Q: What does LC-ωPBE-D3(BJ)/SMD//B3LYP-D4 give for the aqueous cleavage of the In-O bond of In(OH)2(H2O)-OSn(OH)3 (a cluster model of an oxide of In, Ga, Zn or Sn, such as IGZO or ITO) by HF (with 3 extra explicit water molecules and 1 M etchant, route where the new group first attaches to the metal) (remark: this method missed its lab check; includes the metal's uptake of water; the metal may hold too few waters; forms with a further bridge, which can be much lower, were left out)?
A: The Gibbs free energy of the reactant complex relative to the separated reactants at 25 °C is -81.4 kJ mol⁻¹, the Gibbs free energy change at 25 °C from the separated reactants to transition state 1 (In-F bond-forming step) is -55.1 kJ mol⁻¹, the Gibbs free energy change from the separated reactants to the bond-intact intermediate bearing a new non-water ligand on the metal center at 25 °C is -105.7 kJ mol⁻¹, the free energy of the second transition state (In–O bond breaking) relative to the isolated reactants at 25 °C is -56.1 kJ mol⁻¹ and the Gibbs energy ΔG of the post-reactive complex relative to the reactants at infinite separation (25 °C) is -72.4 kJ mol⁻¹.

Q: What does ωB97M-V/C-PCM//B3LYP-D4 give for the aqueous cleavage of the Si-H bond of Si(NH2)3-H (a cluster model of hydrogen-rich nitride or polysilazane) by OH⁻ (with 3 extra explicit water molecules and 1 M etchant, via an associative route) (remark: this method missed its lab check)?
A: The Gibbs free energy of the reactant complex relative to the separated reactants at 25 °C is 36.2 kJ mol⁻¹, the G(TS1) − G(separated reactants) for Si–O bond formation with H transfer at 25 °C is 66.2 kJ mol⁻¹, the Gibbs free energy of the first intermediate (adduct) relative to the separated reactants at 25 °C is 26.7 kJ mol⁻¹, the free energy of the second transition state (Si–H bond breaking) relative to the isolated reactants at 25 °C is 58.2 kJ mol⁻¹, the relative free energy of the bond-cleaved second intermediate bearing a new group on its center (25 °C, sum of isolated reactants set to zero) is 20.8 kJ mol⁻¹ and the ΔG(TS3, H transfer) vs. separated reactants at 25 °C is 21.5 kJ mol⁻¹.

Q: What does ωB97M-V/C-PCM//B3LYP-D4 give for the B(OH)₂-OSi(OH)₃ + H₂SO₄ reaction in water (B–O cleavage, borosilicate glass cluster model) (3 additional explicit water molecules, 1 M preassociated etchant, associative pathway) (remark: this method missed its lab check)?
A: The Gibbs free energy of the reactant complex relative to the separated reactants at 25 °C is 11.4 kJ mol⁻¹, the ΔG_TS1 vs. isolated reactants (B–O bond making plus 2 H transfers, T = 25 °C) is 59.6 kJ mol⁻¹, the Gibbs free energy of the first intermediate (adduct) relative to the separated reactants at 25 °C is 28.1 kJ mol⁻¹, the relative Gibbs energy of TS2 (2 H transfers, 25 °C, separated reactants = 0) is 48.1 kJ mol⁻¹, the Gibbs free energy of the second intermediate (adduct) relative to the separated reactants at 25 °C is 45.4 kJ mol⁻¹ and the ΔG(TS3, B–O cleavage) vs. separated reactants at 25 °C is 46.4 kJ mol⁻¹.

Q: What does r2SCAN-D4/SMD//B3LYP-D4 give for the aqueous cleavage of the In-Sb bond of In(OH)2(H2O)-SbH2 (a cluster model of InSb) by water (3 further explicit waters, in pure water, hydrolysis) (remark: this method missed its lab check; includes the metal's uptake of water; the metal may hold too few waters)?
A: The Gibbs free energy of the reactant complex relative to the separated reactants at 25 °C is -16.0 kJ mol⁻¹, the Gibbs energy of the first transition state relative to the separated reactants (2 H transfers, 25 °C) is 107.3 kJ/mol, the G_rel of the intermediate (bond retained, no new ligand but H₂O on the metal, T = 25 °C, isolated reactants as zero) is 56.4 kJ mol⁻¹ and the Gibbs energy ΔG of the post-reactive complex relative to the reactants at infinite separation (25 °C) is 60.2 kJ mol⁻¹.

Q: What does PBE0-D3(BJ)/SMD//B3LYP-D4 give for the cleavage of the Ge-H bond in GeH(GeH₃)(OH)-H (Ge cluster model) by aqueous HF₂⁻ (with 3 extra water molecules treated explicitly, 1 mol L⁻¹ etchant, direct pathway involving no adduct) (remark: this method missed its lab check)?
A: The Gibbs free energy of the reactant complex relative to the separated reactants at 25 °C is 18.6 kJ mol⁻¹, the ΔGTS relative to the free reactants at 25 °C (Ge–F formed, Ge–H broken, H transferred) is 115.6 kJ mol⁻¹ and the Gibbs energy ΔG of the post-reactive complex relative to the reactants at infinite separation (25 °C) is 7.2 kJ mol⁻¹.

Q: What does DLPNO-CCSD(T)/CBS//B3LYP-D4 plus ωB97M-V/SMD solvation give for Si-Si oxidation in the SiH₂(OH)-SiH₃ silicon cluster model by H₂O₂(aq) (3 more waters included explicitly, 1 mol dm⁻³ etchant, oxidation proceeds stepwise) (remark: this method missed its lab check)?
A: The Gibbs free energy of the reactant complex relative to the separated reactants at 25 °C is 25.6 kJ mol⁻¹, the ΔG_TS1 vs. isolated reactants (Si–O bond making plus 2 H transfers, T = 25 °C) is 91.3 kJ mol⁻¹, the Gibbs free energy of the first intermediate (adduct) relative to the separated reactants at 25 °C is 83.4 kJ mol⁻¹, the relative Gibbs energy of TS2 (2 H transfers, 25 °C, separated reactants = 0) is 90.4 kJ mol⁻¹, the Gibbs free energy of the second intermediate (adduct) relative to the separated reactants at 25 °C is 42.9 kJ mol⁻¹ and the Gibbs energy of the third transition state relative to the separated reactants (Si-O forms, Si-Si breaks, O-O breaks and H transfer, 25 °C) is 84.5 kJ/mol.

Q: What does DLPNO-CCSD(T)/CBS//B3LYP-D4 plus ωB97M-V/SMD solvation give for the aqueous cleavage of the Si-O bond of Si(OH)2F-OSiH3 (a cluster model of SiO2) by OH⁻ (no further explicit waters, etchant at 1 mol/L, associative path) (remark: this method missed its lab check; with so few waters the separated reactants lie too high, so the etchant seems too reactive)?
A: The Gibbs free energy of the reactant complex relative to the separated reactants at 25 °C is -66.4 kJ mol⁻¹, the G(TS1) − G(separated reactants) for Si–O bond formation with H transfer at 25 °C is -8.9 kJ mol⁻¹, the G(adduct intermediate) − G(separated reactants) at 25 °C is -78.2 kJ mol⁻¹, the free energy of the second transition state (Si–O bond breaking) relative to the isolated reactants at 25 °C is -34.6 kJ mol⁻¹ and the Gibbs energy ΔG of the post-reactive complex relative to the reactants at infinite separation (25 °C) is -57.5 kJ mol⁻¹.

Q: What does DLPNO-CCSD(T)/CBS//B3LYP-D4 plus ωB97M-V/SMD solvation give for the aqueous cleavage of the Si-O bond of Si(CH3)3-OSiH3 (a cluster model of a low-k organosilicate) by OH⁻ (3 further explicit waters, etchant at 1 mol/L, associative path) (remark: this method missed its lab check)?
A: The Gibbs free energy of the reactant complex relative to the separated reactants at 25 °C is 37.8 kJ mol⁻¹, the Gibbs free energy change at 25 °C from the separated reactants to transition state 1 (Si-O bond-forming step) is 76.5 kJ mol⁻¹, the G(adduct intermediate) − G(separated reactants) at 25 °C is 66.5 kJ mol⁻¹, the free energy of the second transition state (Si–O bond breaking) relative to the isolated reactants at 25 °C is 70.3 kJ mol⁻¹ and the Gibbs energy ΔG of the post-reactive complex relative to the reactants at infinite separation (25 °C) is 2.3 kJ mol⁻¹.

Task: estimate the ωB97M-V/C-PCM//B3LYP-D4 result for the aqueous cleavage of the Ga-N bond of [Ga(OH)3-NH2]⁻ (a cluster model of GaN in an alkali) by H2O2 (keeping its O-O bond) (with 3 extra explicit water molecules and 1 M etchant, route where the new group first attaches to the metal) (remark: this method missed its lab check; includes the metal's uptake of water; the metal may hold too few waters).
Answer: Gibbs free energy of the reactant complex relative to the separated reactants at 25 °C -43.9 kJ mol⁻¹, Gibbs free energy change at 25 °C from the separated reactants to transition state 1 (Ga-O bond-forming step) -8.8 kJ mol⁻¹, Gibbs free energy change from the separated reactants to the bond-intact intermediate bearing a new non-water ligand on the metal center at 25 °C -42.9 kJ mol⁻¹, free energy of the second transition state (Ga–N bond breaking) relative to the isolated reactants at 25 °C -33.0 kJ mol⁻¹ and Gibbs energy ΔG of the post-reactive complex relative to the reactants at infinite separation (25 °C) -47.9 kJ mol⁻¹

Task: estimate the PBE0-D3(BJ)/SMD//B3LYP-D4 result for the aqueous cleavage of the Si-O bond of Si(OSiH3)2(CH3)-OSiH3 (a cluster model of a low-k organosilicate) by H2O2 (keeping its O-O bond) (with 3 extra explicit water molecules and 1 M etchant, via an associative route) (remark: this method missed its lab check).
Answer: Gibbs free energy of the reactant complex relative to the separated reactants at 25 °C 32.4 kJ mol⁻¹, G(adduct intermediate) − G(separated reactants) at 25 °C 107.7 kJ mol⁻¹ and Gibbs energy ΔG of the post-reactive complex relative to the reactants at infinite separation (25 °C) 47.3 kJ mol⁻¹

Task: estimate the PBE0-D3(BJ)/SMD//B3LYP-D4 result for the aqueous cleavage of the Sn-N bond of Sn(OH)3-NHSn(OH)3 (a cluster model of the oxidised surface of a nitride of Sn) by acid hydrolysis with H3O⁺ (3 further explicit waters, etchant at 1 mol/L, hydrolysis) (remark: this method missed its lab check; includes the metal's uptake of water; the metal may hold too few waters; forms with a further bridge, which can be much lower, were left out).
Answer: Gibbs free energy of the reactant complex relative to the separated reactants at 25 °C -87.2 kJ mol⁻¹ and Gibbs energy ΔG of the post-reactive complex relative to the reactants at infinite separation (25 °C) -89.4 kJ mol⁻¹

Q: What does ωB97M-V/C-PCM//B3LYP-D4 give for the cleavage of the Ge–O bond in GeH₃-OH by aqueous HCl (3 additional explicit water molecules, 1 M preassociated etchant, associative pathway) (remark: this method missed its lab check)?
A: The Gibbs free energy of the reactant complex relative to the separated reactants at 25 °C is 6.1 kJ mol⁻¹, the ΔG_TS1 vs. isolated reactants (Ge–Cl bond making plus 2 H transfers, T = 25 °C) is 22.7 kJ mol⁻¹, the G(adduct intermediate) − G(separated reactants) at 25 °C is -10.3 kJ mol⁻¹ and the Gibbs energy ΔG of the post-reactive complex relative to the reactants at infinite separation (25 °C) is -13.6 kJ mol⁻¹.

Task: estimate the ωB97M-V/SMD//B3LYP-D4 result for hydrolytic Si–N scission by liquid H2O in a Si(OH)₃-N(SiH₃)₂ cluster representing silicon nitride (neat H₂O, associative path, 3 added explicit H₂O) (remark: this method missed its lab check).
Answer: Gibbs free energy of the reactant complex relative to the separated reactants at 25 °C 9.9 kJ mol⁻¹, Gibbs free energy of the first intermediate (adduct) relative to the separated reactants at 25 °C 97.4 kJ mol⁻¹, free energy of the hydrogen-transfer transition state TS2 with respect to the isolated reactants at 25 °C 102.1 kJ mol⁻¹, Gibbs free energy of the second intermediate (adduct) relative to the separated reactants at 25 °C 48.4 kJ mol⁻¹, ΔG(TS3, Si–N cleavage) vs. separated reactants at 25 °C 48.6 kJ mol⁻¹ and Gibbs energy ΔG of the post-reactive complex relative to the reactants at infinite separation (25 °C) -11.6 kJ mol⁻¹

Q: What does PBE0-D3(BJ)/SMD//B3LYP-D4 give for the reaction of NH₃ with Sn(OH)₃–OSn(OH)₃ (model compound for SnO₂) that cleaves the Sn–O linkage in aqueous solution (with 3 extra explicit water molecules and 1 M etchant, route where the new group first attaches to the metal) (remark: this method missed its lab check; includes the metal's uptake of water; the metal may hold too few waters; forms with a further bridge, which can be much lower, were left out)?
A: The Gibbs free energy of the reactant complex relative to the separated reactants at 25 °C is -81.0 kJ mol⁻¹, the Gibbs free energy change at 25 °C from the separated reactants to transition state 1 (Sn-N bond-forming step) is -38.0 kJ mol⁻¹, the Gibbs free energy change from the separated reactants to the bond-intact intermediate bearing a new non-water ligand on the metal center at 25 °C is -106.9 kJ mol⁻¹, the free energy of the second transition state (Sn–O bond breaking) relative to the isolated reactants at 25 °C is -54.3 kJ mol⁻¹ and the Gibbs energy ΔG of the post-reactive complex relative to the reactants at infinite separation (25 °C) is -62.5 kJ mol⁻¹.

Q: What does PBE0-D3(BJ)/SMD//B3LYP-D4 give for the cleavage of the Ge-H bond in Ge(GeH₃)₃-H (Ge cluster model) by aqueous HF₂⁻ (with 3 extra water molecules treated explicitly, 1 mol L⁻¹ etchant, direct pathway involving no adduct) (remark: this method missed its lab check)?
A: The Gibbs free energy of the reactant complex relative to the separated reactants at 25 °C is 28.4 kJ mol⁻¹, the ΔGTS relative to the free reactants at 25 °C (Ge–F formed, Ge–H broken, H transferred) is 136.9 kJ mol⁻¹ and the Gibbs energy ΔG of the post-reactive complex relative to the reactants at infinite separation (25 °C) is 44.0 kJ mol⁻¹.

Q: What does PBE0-D3(BJ)/SMD//B3LYP-D4 give for the attack of aqueous HF on Si(GeH₃)(SiH₃)(OH)–H (molecular model of SiGe) with Si–H bond rupture (with 3 extra explicit water molecules and 1 M etchant, via an associative route) (remark: this method missed its lab check)?
A: The Gibbs free energy of the reactant complex relative to the separated reactants at 25 °C is 17.4 kJ mol⁻¹, the ΔG_TS1 vs. isolated reactants (Si–F bond making plus 2 H transfers, T = 25 °C) is 60.5 kJ mol⁻¹, the G(adduct intermediate) − G(separated reactants) at 25 °C is 49.3 kJ mol⁻¹, the free energy of the Si–H cleavage/H-transfer transition state TS2 at 25 °C relative to the reactants at infinite separation is 61.7 kJ mol⁻¹ and the Gibbs energy ΔG of the post-reactive complex relative to the reactants at infinite separation (25 °C) is -60.5 kJ mol⁻¹.

Q: What does LC-ωPBE-D3(BJ)/SMD//B3LYP-D4 give for the reaction GeH(GeH₃)(OH)-GeH₃ + H2O (Ge-Ge cleavage, aqueous, Ge cluster model) (adduct-free direct route in pure H₂O, 3 explicit waters in addition to the reactants) (remark: this method missed its lab check)?
A: The Gibbs free energy of the reactant complex relative to the separated reactants at 25 °C is 10.8 kJ mol⁻¹, the relative Gibbs free energy of TS1 (Ge-O bond making, Ge-Ge bond breaking, 25 °C, separated reactants = 0) is 156.0 kJ mol⁻¹, the Gibbs free energy of the intermediate (bond cleaved, new group on the central atom) relative to the separated reactants at 25 °C is 140.1 kJ mol⁻¹ and the Gibbs energy ΔG of the post-reactive complex relative to the reactants at infinite separation (25 °C) is 10.7 kJ mol⁻¹.

Q: What does LC-ωPBE-D3(BJ)/SMD//B3LYP-D4 give for the HF-assisted hydrolysis of the B–F bond of [B(OH)F₂-F]⁻ in aqueous solution (dissociative mechanism, 3 additional explicit waters, etchant concentration 1 mol/L) (remark: this method missed its lab check)?
A: The Gibbs free energy of the reactant complex relative to the separated reactants at 25 °C is 22.9 kJ mol⁻¹, the Gibbs energy of the first transition state relative to the separated reactants (B-F breaks and H transfer, 25 °C) is 87.8 kJ/mol, the G_rel of the intermediate (bond cleaved without replacement, T = 25 °C, isolated reactants as zero) is 83.8 kJ mol⁻¹ and the Gibbs energy ΔG of the post-reactive complex relative to the reactants at infinite separation (25 °C) is 35.7 kJ mol⁻¹.

Q: What does LC-ωPBE-D3(BJ)/SMD//B3LYP-D4 give for the hydrolytic breaking of the Si-Si bond by aqueous acid (H₃O⁺) in silicon modeled as the cluster SiH(SiH₃)₂-SiH₃ (with 3 extra water molecules treated explicitly, 1 mol L⁻¹ etchant, direct pathway involving no adduct) (remark: this method missed its lab check; probably too high, as the hydronium must stay beside the bond)?
A: The Gibbs free energy of the reactant complex relative to the separated reactants at 25 °C is 31.3 kJ mol⁻¹, the Gibbs free energy of the transition state (Si–O formation, Si–Si cleavage and 2 H transfers) relative to the separated reactants at 25 °C is 198.7 kJ mol⁻¹ and the Gibbs energy ΔG of the post-reactive complex relative to the reactants at infinite separation (25 °C) is 5.1 kJ mol⁻¹.

Task: estimate the ωB97M-V/C-PCM//B3LYP-D4 result for the HF-promoted aqueous hydrolysis of SiH₃-F at the Si-F bond (with 3 extra explicit water molecules and 1 M etchant, via an associative route) (remark: this method missed its lab check).
Answer: Gibbs free energy of the reactant complex relative to the separated reactants at 25 °C 27.0 kJ mol⁻¹, G(adduct intermediate) − G(separated reactants) at 25 °C 24.2 kJ mol⁻¹, G_rel of the second TS (Si–F bond rupture with 5 H transfers, 25 °C, isolated reactants = 0) 67.7 kJ mol⁻¹ and Gibbs energy ΔG of the post-reactive complex relative to the reactants at infinite separation (25 °C) 56.6 kJ mol⁻¹

Q: What does r2SCAN-D4/SMD//B3LYP-D4 give for H₂SO₅-mediated oxidation of the silicon model compound Si(SiH₃)₃–H at the Si–H bond in aqueous solution (3 additional explicit water molecules, 1 M preassociated etchant, single-step oxidation) (remark: this method missed its lab check)?
A: The Gibbs free energy of the reactant complex relative to the separated reactants at 25 °C is 40.5 kJ mol⁻¹, the Gibbs energy of the transition state relative to the separated reactants (Si-O forms, H-O forms, Si-H breaks, O-O breaks and H transfer, 25 °C) is 75.8 kJ/mol and the Gibbs energy ΔG of the post-reactive complex relative to the reactants at infinite separation (25 °C) is -383.0 kJ mol⁻¹.

Task: estimate the LC-ωPBE-D3(BJ)/SMD//B3LYP-D4 result for hydrolytic cleavage of the silicon–oxygen bond of the SiO₂ model compound SiF₃-OSi(OH)₃ facilitated by aqueous NH₃ (with 3 extra explicit water molecules and 1 M etchant, via an associative route) (remark: this method missed its lab check).
Answer: Gibbs free energy of the reactant complex relative to the separated reactants at 25 °C 0.8 kJ mol⁻¹, Gibbs free energy change at 25 °C from the separated reactants to transition state 1 (Si-O bond-forming step) 13.7 kJ mol⁻¹, Gibbs free energy of the first intermediate (adduct) relative to the separated reactants at 25 °C 5.0 kJ mol⁻¹, relative Gibbs energy of TS2 (2 H transfers, 25 °C, separated reactants = 0) 4.4 kJ mol⁻¹, Gibbs free energy of the second intermediate (adduct) relative to the separated reactants at 25 °C -51.8 kJ mol⁻¹ and TS3 free energy referenced to the free reactants (Si-O bond making, 25 °C) -16.8 kJ mol⁻¹

Task: estimate the ωB97M-V/SMD//B3LYP-D4 result for the aqueous cleavage of the Si-H bond of SiH(SiH3)2-H (a cluster model of silicon) by HF with HCl (reactants plus 3 explicit H2O, preformed etchant complex conc. 1 M, direct non-adduct route) (remark: this method missed its lab check).
Answer: Gibbs free energy of the reactant complex relative to the separated reactants at 25 °C 28.7 kJ mol⁻¹, Gibbs free energy of activation for Si–F bond formation, Si–H bond cleavage and 3 H transfers at 25 °C relative to the separated reactants 95.9 kJ mol⁻¹ and Gibbs energy ΔG of the post-reactive complex relative to the reactants at infinite separation (25 °C) -46.2 kJ mol⁻¹

Task: estimate the PBE0-D3(BJ)/SMD//B3LYP-D4 result for the wet-chemical oxidation of the Ge-H bond in a GeH(SiH₃)(OH)-H cluster representing SiGe by aqueous HO₂⁻ (3 more waters included explicitly, 1 mol dm⁻³ etchant, oxidation proceeds stepwise) (remark: this method missed its lab check).
Answer: Gibbs free energy of the reactant complex relative to the separated reactants at 25 °C 5.6 kJ mol⁻¹, G(adduct intermediate) − G(separated reactants) at 25 °C 19.8 kJ mol⁻¹, ΔG‡ of TS2 measured from the separated reactants at 25 °C (H–O formation with Ge–H and O–O scission) 100.1 kJ mol⁻¹ and Gibbs energy ΔG of the post-reactive complex relative to the reactants at infinite separation (25 °C) -366.1 kJ mol⁻¹